First-principles data

Calculations on [Ru(C2H4NO2)(H2O)4]⁺(aq) = [Ru(C2H4NO2)(OH)(H2O)3](aq) + H⁺(aq) (ligand, in any protonation state: glycinate) with ωB97M-V/SMD//B3LYP-D4 with 12 explicit outer waters plus a DLPNO-CCSD(T) correction found without them (remark: the same calculation in ωB97M-V/SMD missed its lab check; the method's mean absolute error on like measurements is 1.9 log units) yield a pKa at 25 °C of 10.3.

With ωB97M-V/SMD//B3LYP-D4, we obtain for the Si(OH)2-Si + H2SO5 reaction (aqueous Si-Si oxidation, Si(100) modeled as an edge of the H-terminated Si10 cage) (3 further explicit waters, etchant at 1 mol/L, its parts already together, multistep oxidation) (remark: this method missed its lab check) a gas-phase electronic part of the Gibbs energy barrier at 25 °C of -13.4 kJ/mol, a continuum solvation part of the Gibbs energy barrier at 25 °C of 23.6 kJ/mol, a zero-point part of the Gibbs energy barrier at 25 °C of 7.3 kJ/mol, a thermal enthalpy part of the Gibbs energy barrier at 25 °C of -2.8 kJ/mol and an entropic (-TΔS) part of the Gibbs energy barrier at 25 °C of 65.4 kJ/mol.

Calculations on Sb-doped diamond (Fd-3m) with [Sb] = 2.8×10²¹ cm⁻³ (1.56 at.% on C sites) (periodic array of neutral dopants, at the undoped r2SCAN lattice, no spin-orbit coupling) with TASK on r2SCAN geometries (remark: the same calculation in HSE06 missed its lab check) yield a computed change in the band gap on doping (between the host-like band edges) of -0.330 eV.

With harmonic transition-state theory on r2SCAN+rVV10//rev-vdW-DF2, we obtain for the reaction Cu(CF3C(O)CC(CF3)O)(hfac)* → Cu(hfac)* + CF3C(O)CC(CF3)O* on Al/Cu-terminated η2-CuAl(001) (axes b < c < a) (hfac: hexafluoroacetylacetonate) (remark: the same calculation in rev-vdW-DF2 missed its lab check on barriers; only an estimate, as no saddle converged) a log10 of the forward rate constant in s⁻¹ (200 °C) of 5.7, a log10 of the forward rate constant in s⁻¹ (300 °C) of 7.0, a log10 of the forward rate constant in s⁻¹ (400 °C) of 7.8 and a log10 of the backward rate constant in s⁻¹ (300 °C, per site at unit coverages) of 2.1.

With rev-vdW-DF2 with spin-orbit coupling, we obtain for rhombohedrally stacked bilayer MoGe2N4 (AbBcBbA–BcCaCcB) (sites lettered from the bottom, anions in capitals) (remark: not checked against measurements) a valence band maximum relative to the vacuum above (at 0.10 of the way from Γ to M) of -5.601 eV, a share of the valence band maximum on layer 1 from the bottom of 76 %, a share of the valence band maximum on layer 2 from the bottom of 24 %, a conduction band minimum relative to the vacuum above (at K) of -4.752 eV, a share of the conduction band minimum on layer 1 from the bottom of 0.00 % and a share of the conduction band minimum on layer 2 from the bottom of 100 %.

Calculations on the C–Si complex (C_O–Si_Hf) in o-hafnia (Pca21, #29) (charge +1, spin 1/2, on the O site with 4 Hf at a mean 2.18 Å, about C1 symmetry, nucleus: O with 3 Hf at 2.02 to 2.14 Å, 3.14 Å from the atom with the most spin) with HSE06 (remark: the electron may be partly the host's own) yield a principal ¹⁷O hyperfine value (smallest in size) of -4.57 MHz, a principal ¹⁷O hyperfine value (middle in size) of -4.58 MHz, a principal ¹⁷O hyperfine value (largest in size) of -13.9 MHz and a core-polarization part of the isotropic ¹⁷O hyperfine coupling of 2.33 MHz.

Calculations on interstitial H near the interface of nitrided SiO2 on 4H-SiC(11-20) (3.7 Å into the 4H-SiC from interface 1, bonded to 1 C + 1 Si at charge +1, bonded to 3 Si at charge -1) with HISS (remark: one site in one model; a metastable level in HSE06; the same calculation in HSE06 missed its lab check) yield a transition level above valence band of 4H-SiC (+1/0) of 2.78 eV and a transition level above valence band of 4H-SiC (0/-1) of 1.67 eV.

Calculations on the S–S complex (S_C–S_C) in 4H-silicon carbide (P63mc, #186) (4H polytype, charge +1, spin 1/2, on the hexagonal site of C and the quasi-cubic site of C, about Cs symmetry, nucleus: C with 4 Si at 1.88 to 1.89 Å, 3.56 Å from the atom with the most spin, mean of 2 alike) with HSE06 yield an isotropic ¹³C hyperfine coupling a of 26.2 MHz, an axial ¹³C hyperfine coupling b (A∥ = a + 2b) of 0.24 MHz, a net spin on the atom (in its Voronoi cell) of 0.005 electrons and a net s spin on the atom (in its PAW sphere) of 0.004 electrons.

Calculations on the reaction Si-CH3 + H2S → Si-SH + CH4 of one molecule with one Si-CH3 bond in OSG (SiCOH) with one methyl group per Si atom (modeled as Si22C22O33H66) (at one 1.85 Å bond picked for a low product, with the attacked Si bonded to 2 O and 2 C, and the leaving C to 3 H and 1 Si at angles of 111°, 111° and 112° to the bond) with transition-state theory on r2SCAN+rVV10 (remark: not checked against measurements; the glass is a bond-switching model; no tunnelling or back reaction) yield a log10 of the prefactor in s⁻¹ (including the zero-point term, 900 °C) of 13.0.

Calculations on a 4-layer stack of GaSe in AbbA CaaC AccA CaaC stacking (sites lettered from the bottom, anions in capitals) with r2SCAN+rVV10 (remark: not checked against measurements) yield a valence band maximum relative to the vacuum above (at 0.07 of the way from Γ to K) of -5.497 eV, a share of the valence band maximum on layer 1 from the bottom of 15 %, a share of the valence band maximum on layer 2 from the bottom of 36 %, a share of the valence band maximum on layer 3 from the bottom of 35 %, a share of the valence band maximum on layer 4 from the bottom of 14 % and a conduction band minimum relative to the vacuum above (at Γ) of -3.775 eV.

With HSE06 at r2SCAN's lattice, we obtain for the Mn–P complex (Mn_Ga–P_N) in wurtzite gallium(III) nitride (charge +1, Cs but nearly C3v symmetry, local vibrational mode: the 3rd highest of 3, in a phonon gap) (remark: its lab check passed, but had no case like this) a harmonic wavenumber of 433 cm-1.

Calculations on the Ti–vacancy complex (Ti_Mo–V_S) in 2H-molybdenum disulphide (2H polytype, at the measured lattice, charge -2, atom: Ti with 5 S at 2.37 to 2.39 Å, part of the defect) with r2SCAN ΔSCF (remark: such values missed their lab check, which had only other elements) yield a core-level Ti 2p binding-energy shift (relative to Ti on Mo's site at charge -2) of 0.07 eV, an initial-state part of the Ti 2p shift (relative to Ti on Mo's site at charge -2) of 0.14 eV and a final-state (screening) part of the Ti 2p shift (relative to Ti on Mo's site at charge -2) of -0.07 eV.

With r2SCAN on r2SCAN+rVV10 geometries, we obtain for an N atom (bonded to 2 C and Si, and to Cu of the surface; one of 2 alike) of intact adsorbed SiMe(NMe2)3 on clean Cu(111) surface (coverage 1.14 per nm²) (remark: the hole is probably overscreened in this small cell) a Bader charge of N (with the core hole, counting its charge) of -1.31 e and an adsorbate's gain of Bader electrons with the core hole (which overstates the charge transfer) of 0.40.

With r2SCAN+rVV10, we obtain for a surface Al atom (bonded to F and 3 N; 1.7 Å below the adsorbate-free surface's top heavy atom) beside intact adsorbed GaMe3 on partially F-terminated AlN(0001) (three F to every four top Al atoms) (coverage 1.00 per nm²) (remark: the slab has an unscreened polarization field; at best metastable, as a reacted form is lower; a bond of the surface opens) a bond length Al-F of 1.66 Å, a shortest bond length Al-N of 1.89 Å and a longest bond length Al-N of 1.91 Å.

Calculations on the transition state of the gas-phase protolysis Ru(C2H5)Cp(CO)2 + CH3SH → Ru(C2H5)(CH3S)(CO)2 + CpH (singlet path) with ωB97X-D3(BJ) yield a H-C distance (forming bond) of 1.41 Å and a H-C Mayer bond order (forming bond) of 0.42.

Calculations on Pt/Ti(0001) (single adatom, 1.5% biaxial compression) with transition-state theory on r2SCAN+rVV10 with PBEsol's prefactor (remark: not checked against measurements) yield a rate per path of hopping in the easiest direction (25 °C) of 1.4e+09 s⁻¹, a rate per path of hopping in the easiest direction (100 °C) of 6.1e+09 s⁻¹, a rate per path of hopping in the easiest direction (250 °C) of 3.2e+10 s⁻¹ and a rate per path of hopping in the easiest direction (400 °C) of 8.2e+10 s⁻¹.

Calculations on the reaction N2O* → NO* + N* on Mo(110) precovered with 1.7 PhEt per nm² (1.75 nm² cell, PhEt: ethylbenzene) with r2SCAN+rVV10//rev-vdW-DF2 (remark: not checked against measurements; it may split as it lands; the search may have missed a lower arrangement of the layer) yield a reaction energy (each species adsorbed separately) of -2.31 eV.

Calculations on Ru substituting for Al at the coincidence interface of Al-terminated θ-CuAl2(001) with O-terminated α-quartz SiO2(0001) (substituting for Al 3.5 Å from the interface plane, one solute atom per 1.08 nm², matched at 3:5 surface cells, rotated by 15°, SiO2 strained by 3.5% and -0.4%) with r²SCAN (remark: not checked against measurements; an idealized interface, with no sites tried inside the SiO2; the partner has distorted; a lower, rearranged form isn't counted; may depend strongly on the coverage) yield a segregation energy from a substitutional site in bulk CuAl2 (negative if bound) of -0.32 eV.

Calculations on TaI5 on Al3Ta(110) with Al termination and an I precoverage of 5.7 per nm² (1.4 nm² cell) with r2SCAN+rVV10//rev-vdW-DF2 (remark: the same calculation in rev-vdW-DF2 missed its lab check on clean surfaces; an adsorbed state may be short-lived; it binds differently on the clean surface) yield a change in adsorption energy from the clean surface (positive if weaker) of 2.14 eV.

With r²SCAN, we obtain for a Zn atom (bonded to 4 O; 3.63 Å from the defect) at interstitial H (charge -1; as H on metal; nearest metals Zn at 1.6 Å, Zn at 1.7 Å, Zn at 2.9 Å, Zn at 3.2 Å and Zn at 3.2 Å) in amorphous InZnO_x (In/Zn = 1/5) (remark: not checked against measurements; a learned potential made the glass; usually not the lowest form at this charge; includes a lasting rearrangement of the glass; without the cell's charged background, about 0.2 eV higher per unit of positive charge; with the core hole its sign may differ) an initial-state Zn 1s binding-energy shift (relative to its element's mean in the defect-free film) of -0.06 eV and an initial-state Zn 1s binding-energy shift (relative to the same atom without the defect) of 0.09 eV.

With r²SCAN, we obtain for titanium substituted for scandium at the coincidence-site-lattice (CSL) interface of Al3Sc(111) and Ru(0001) (one solute atom per 0.87 nm², matched at 3:13 surface cells, rotated by 16.1°, Ru strained by 2.7% and 2.7%) (remark: this method missed its lab check; an idealized interface, with no sites tried inside the Ru; the conductor would break within itself first) a Rice-Wang change in the work of separation per solute atom (negative if embrittling) (solute on the Ru fracture surface) of 1.79 eV and a change in the work of separation per area (solute on the Ru fracture surface) of 0.33 J/m².

Calculations on an N atom (bonded to 2 C and Zr, and to Zr of the surface; one of 2 alike) of intact adsorbed Zr(NMe2)4 on clean m-ZrO2(-111) (coverage 0.75 per nm²) with HSE06 ΔSCF on r2SCAN+rVV10 geometries (remark: not checked against measurements; at best metastable, as a reacted form is lower) yield a core-level N 1s binding-energy shift (relative to N bonded to 2 C and Zr in gaseous Zr(NMe2)4) of -0.17 eV.

With r2SCAN + one-dimensional multiphonon theory with HSE06 coupling, we obtain for a Co-for-Al substitution in corundum (aluminum oxide) (net spin 3 μB at charge -1 and 2 μB at charge -2) (remark: such values missed their lab check badly, and real capture can be far faster) a direct multiphonon capture cross-section at 300 K (electron capture at charge -1) of 7.7e-18 cm².

Calculations on inward diffusion of Si at the Ir(111) surface (1.7 Si atoms/nm², from its most stable site on the surface to that 2.15 to 4.3 Å deep) with BEEF-vdW + harmonic transition-state theory on rescaled rev-vdW-DF2 geometries and vibrations (remark: not checked against measurements; the saddle leads to a state with a displaced host atom) yield a log10 of the rate constant in s⁻¹ (200 °C) of -33.2, a log10 of the rate constant in s⁻¹ (300 °C) of -25.2 and a log10 of the rate constant in s⁻¹ (400 °C) of -19.7.